Compound; Space group; System; Theory; Lattice strain perpendicular to the (0001) planes [%]
Mg₂GeSiO₆; R3, rhombohedral; (0001)-plane biaxial strain: -3.6%; DFT (PBEsol); 1.970